PBEsol run on Ruddlesden–Popper Sr3Ti2O7 (space group I4/mmm), +2.25% shear strain between [100] and [001] finished: static dielectric constant ε_0 = 127.1; vs expt.: unstrained Sr3Ti2O7 (I4/mmm): static permittivity 58 (ceramic, microwave frequency)
r2SCAN run on GaTlF6 (space group #148) finished: static dielectric constant ε_0 = 7.5